DFT results

Hf2N2Te [P42/mmc]
functional: the study of doping limits (r2SCAN, against HSE06's band edges)
E_pin(p-type) − E_VBM: -0.59 eV
CBM energy minus n-type Fermi-level pinning energy: 0.01 eV

AgCsTe [P2_13]
functional: the study of doping limits (r2SCAN, against HSE06's band edges)
E_pin(p-type) − E_VBM: -0.17 eV
CBM energy minus n-type Fermi-level pinning energy: 0.67 eV
lower of the n-type and p-type doping limits: -0.17 eV

GaSi3Se [R3m]
functional: the study of doping limits (r2SCAN+rVV10, against HSE06's band edges)
E_pin(p-type) − E_VBM: -0.65 eV
CBM energy minus n-type Fermi-level pinning energy: -0.27 eV

GaGe2Te [P-3m1]
functional: the study of doping limits (r2SCAN+rVV10, against HSE06's band edges)
E_pin(p-type) − E_VBM: -0.91 eV
CBM energy minus n-type Fermi-level pinning energy: 0.00 eV

SnMgS3 [Cmc2_1]
functional: the study of doping limits (r2SCAN+rVV10, against HSE06's band edges)
E_pin(p-type) − E_VBM: 0.81 eV

Cd2Al6Te11 [P1]
functional: the study of doping limits (r2SCAN+rVV10, against HSE06's band edges)
E_pin(p-type) − E_VBM: 0.63 eV
CBM energy minus n-type Fermi-level pinning energy: 0.85 eV
lower of the n-type and p-type doping limits: 0.63 eV

AlMg2CuS4 [Pmn2_1]
functional: the study of doping limits (r2SCAN, against HSE06's band edges)
E_pin(p-type) − E_VBM: 0.81 eV
CBM energy minus n-type Fermi-level pinning energy: 1.32 eV

Zr3LaN5 [Cmcm]
functional: the study of doping limits (r2SCAN, against HSE06's band edges)
E_pin(p-type) − E_VBM: 0.98 eV
CBM energy minus n-type Fermi-level pinning energy: -1.54 eV

HgZnGe2P4 [I-42m]
functional: the study of doping limits (r2SCAN, against HSE06's band edges)
E_pin(p-type) − E_VBM: 0.16 eV
CBM energy minus n-type Fermi-level pinning energy: -0.39 eV

Hg3SeS2 [Cc]
functional: the study of doping limits (r2SCAN+rVV10, against HSE06's band edges)
E_pin(p-type) − E_VBM: 0.06 eV

Mg2SeS [R-3m]
functional: the study of doping limits (r2SCAN+rVV10, against HSE06's band edges)
E_pin(p-type) − E_VBM: -0.20 eV
CBM energy minus n-type Fermi-level pinning energy: -0.11 eV
larger of the n-type and p-type doping limits: -0.11 eV

OsRuTe4 [P2_1/c]
functional: the study of doping limits (r2SCAN+rVV10, against HSE06's band edges)
E_pin(p-type) − E_VBM: -0.02 eV
CBM energy minus n-type Fermi-level pinning energy: -1.26 eV

CuSrLiGeSe4 [I-4]
functional: the study of doping limits (r2SCAN, against HSE06's band edges)
E_pin(p-type) − E_VBM: -0.21 eV
CBM energy minus n-type Fermi-level pinning energy: 0.98 eV

MoBSe3 [P-3m1]
functional: the study of doping limits (r2SCAN+rVV10, against HSE06's band edges)
E_pin(p-type) − E_VBM: -1.32 eV
CBM energy minus n-type Fermi-level pinning energy: -0.72 eV

Zn3K3As2P [Cmcm]
functional: the study of doping limits (r2SCAN, against HSE06's band edges)
E_pin(p-type) − E_VBM: -0.80 eV
CBM energy minus n-type Fermi-level pinning energy: -0.46 eV

SrRbSb [P4/nmm]
functional: the study of doping limits (r2SCAN+rVV10, against HSE06's band edges)
E_pin(p-type) − E_VBM: 1.01 eV
CBM energy minus n-type Fermi-level pinning energy: -0.31 eV

ordered Sn0.2Ge0.8 [I4_1/a]
functional: the study of doping limits (r2SCAN+rVV10, against HSE06's band edges)
E_pin(p-type) − E_VBM: -1.50 eV
CBM energy minus n-type Fermi-level pinning energy: -0.60 eV

AlMg2CuTe4 [I-4]
functional: the study of doping limits (r2SCAN+rVV10, against HSE06's band edges)
E_pin(p-type) − E_VBM: 0.49 eV
CBM energy minus n-type Fermi-level pinning energy: 1.26 eV
lower of the n-type and p-type doping limits: 0.49 eV

TaCu2LiO4 [C2/c]
functional: the study of doping limits (r2SCAN, against HSE06's band edges)
E_pin(p-type) − E_VBM: -0.06 eV
CBM energy minus n-type Fermi-level pinning energy: 1.57 eV

LuCsO2 [P6_3/mmc]
functional: the study of doping limits (r2SCAN, against HSE06's band edges)
E_pin(p-type) − E_VBM: 0.32 eV
CBM energy minus n-type Fermi-level pinning energy: 1.27 eV

HgIn4Te7 [C2]
functional: the study of doping limits (r2SCAN+rVV10, against HSE06's band edges)
E_pin(p-type) − E_VBM: 0.46 eV
CBM energy minus n-type Fermi-level pinning energy: 0.18 eV

ordered Mg0.25Cd0.25Zn0.5Se [I-4]
functional: the study of doping limits (r2SCAN+rVV10, against HSE06's band edges)
E_pin(p-type) − E_VBM: -0.12 eV
CBM energy minus n-type Fermi-level pinning energy: -0.18 eV
larger of the n-type and p-type doping limits: -0.12 eV

BaSc2Se4 [Pnma]
functional: the study of doping limits (r2SCAN+rVV10, against HSE06's band edges)
E_pin(p-type) − E_VBM: -0.57 eV
CBM energy minus n-type Fermi-level pinning energy: -0.67 eV

Cu5SbSiS7 [P1]
functional: the study of doping limits (r2SCAN, against HSE06's band edges)
E_pin(p-type) − E_VBM: 0.01 eV
CBM energy minus n-type Fermi-level pinning energy: 0.24 eV

ordered K0.5Na0.5TaO3 [R3m]
functional: the study of doping limits (r2SCAN, against HSE06's band edges)
E_pin(p-type) − E_VBM: 1.06 eV

InN [P63mc]
functional: the study of doping limits (r2SCAN+rVV10, against HSE06's band edges)
E_pin(p-type) − E_VBM: 0.04 eV
CBM energy minus n-type Fermi-level pinning energy: -3.08 eV

Ge3SbN3S3 [P6_3]
functional: the study of doping limits (r2SCAN+rVV10, against HSE06's band edges)
E_pin(p-type) − E_VBM: 0.89 eV
CBM energy minus n-type Fermi-level pinning energy: 1.00 eV
larger of the n-type and p-type doping limits: 1.00 eV

ordered Ge0.2Si0.8 [P4_12_12]
functional: the study of doping limits (r2SCAN+rVV10, against HSE06's band edges)
E_pin(p-type) − E_VBM: -0.54 eV
CBM energy minus n-type Fermi-level pinning energy: -0.83 eV
larger of the n-type and p-type doping limits: -0.54 eV

ordered CuIn0.4Al0.6O2 [C2/m]
functional: the study of doping limits (r2SCAN, against HSE06's band edges)
E_pin(p-type) − E_VBM: -0.55 eV
CBM energy minus n-type Fermi-level pinning energy: 1.57 eV

Al2Ba3P4 [Pnma]
functional: the study of doping limits (r2SCAN, against HSE06's band edges)
E_pin(p-type) − E_VBM: 0.17 eV
CBM energy minus n-type Fermi-level pinning energy: 0.07 eV

TaNBrCl [C2/m]
functional: the study of doping limits (r2SCAN+rVV10, against HSE06's band edges)
E_pin(p-type) − E_VBM: 1.45 eV
CBM energy minus n-type Fermi-level pinning energy: -0.21 eV

ordered Hg0.5Cd0.5Te0.5Se0.5 [I2_12_12_1]
functional: the study of doping limits (r2SCAN+rVV10, against HSE06's band edges)
E_pin(p-type) − E_VBM: -0.19 eV
CBM energy minus n-type Fermi-level pinning energy: -0.57 eV